DFT results

We ran TASK on r2SCAN+rVV10 geometries on (0001)-oriented wurtzite Al₀.₆₇Sc₀.₃₃N between short-circuited titanium-terminated TiN(111) electrodes (8 cation planes thick, ordered alloy with zigzag chains of the rarer cation, rock-salt TiN strained to fit the film, single domain, with Si in place of all the outermost cations at its top interface, polarized toward the top interface) (remark: not checked against measurements; the electrode is strained by up to 5.6%) and found that its shift in the top-electrode electron injection barrier, referenced to the stoichiometric interface is 0.23 eV.
When a shorted metal-ferroelectric-metal structure of Pca2_1 Hf₀.₅Zr₀.₅O₂(001) with W(110) as top and bottom electrodes (8 cation planes thick, ordered alloy, bcc W strained to fit the film, abrupt single-domain model, polarization counted from cubic fluorite, with Hf in place of all the outermost cations at its top interface, polarized toward the top interface) is calculated with LDA on r2SCAN+rVV10 geometries (remark: not checked against measurements), the shift in the top-electrode electron injection barrier, referenced to the stoichiometric interface is -0.05 eV.